Simulation summary

LaAuGa (space group Imm2) was studied in r²SCAN, where its principal EFG component Vzz at the Au site equals 47.6 ×10²¹ V/m², its electric field gradient asymmetry η at the gold nucleus equals 0.11, its magnitude of the Au quadrupole coupling constant equals 629 MHz and its highest-frequency Au NQR line equals 315 MHz.